First-principles data

nitrogen vacancy with added chlorine near the interface of pseudomorphic Al0.25Ga0.75N on GaN(0001), depth 1.6 Å in the GaN, Ga-polar (0001) face against Al0.25Ga0.75N, interface 1 | HSE06 hybrid DFT (remark: one site in one model; shallow levels aren't counted) | stable charge across the gap of GaN 2 e
Si dangling bond (backed by three N) with the Si replaced by Sb, near the interface of Si3N4 on the polar faces of GaN, GaN(000-1)/a-Si3N4, N face, interface 2, distance 1.0 Å into a-Si3N4 | HSE06 hybrid DFT (remark: one site in one model; shallow levels aren't counted) | stable charge across the gap of GaN 0.00 e